First-principles data

Q: What does DFT (PBEsol) give for Sc3CuCd3Si2 (P-62m, #189)?
A: The DOS near EF (about ±0.4 eV) is 0.397 states/eV per atom.

Task: estimate the DFT (PBEsol) result for Co substituting for Pd (next to 4 Mo and 8 Pd) in MgMoPd6 (P4/mmm) (1 in 24).
Answer: DOS near EF (about ±0.4 eV) 0.633 states/eV per atom

Task: estimate the HSE06 hybrid DFT result for hafnium replacing vanadium in A15 V3Pt (Pm-3n, #223) (1/24 substitution).
Answer: DOS near EF (about ±0.4 eV) 0.755 states/eV per atom

Q: What does HSE12 give for SrIr5Zn7 (C2, #5)?
A: The DOS near EF (about ±0.4 eV) is 0.315 states/eV per atom.

Q: What does r2SCAN+rVV10 give for RhPtGe (F-43m)?
A: The DOS near EF (about ±0.4 eV) is 0.332 states/eV per atom.

Q: What does BEEF-vdW give for iodine replacing chlorine in Sr2CuO2Cl2 (I4/mmm, #139) (1/10 substitution)?
A: The DOS near EF (about ±0.4 eV) is 0.133 states/eV per atom.

Q: What does r2SCAN meta-GGA give for Sr4GaBi (C2/c, #15)?
A: The DOS near EF (about ±0.4 eV) is 0.645 states/eV per atom.

Q: What does r2SCAN meta-GGA give for a neutral Hf vacancy (site 2 of 2) in Hf2ZrN2 (R3m) (35-atom cell) (remark: doubtful: the average over energy may be far from the value at the Fermi level itself, and can even change the other way)?
A: The DOS near EF (about ±0.4 eV) is 0.487 states/eV per atom.

Task: estimate the HSE06 hybrid DFT result for lead replacing aluminum (site 2 of 3) in CoAl5 (P-3m1, #164) (1/20 substitution).
Answer: DOS near EF (about ±0.4 eV) 0.371 states/eV per atom

Q: What does DFT (PBEsol) give for a neutral Sr vacancy in SrAl (Cmcm) (32-atom cell)?
A: The DOS near EF (about ±0.4 eV) is 0.735 states/eV per atom.

Q: What does AM05 give for mercury replacing aluminum in PtPdAl (Pnma, #62) (1/8 substitution)?
A: The DOS near EF (about ±0.4 eV) is 0.358 states/eV per atom.

Task: estimate the DFT (PBEsol) result for iron replacing palladium in PdCoO2 delafossite (1/7 substitution).
Answer: DOS near EF (about ±0.4 eV) 0.382 states/eV per atom, degree of spin polarisation around EF -18.51 %, total spin magnetic moment of the cell 3.297 Bohr magnetons and largest single-site spin moment (m_max) 2.883 Bohr magnetons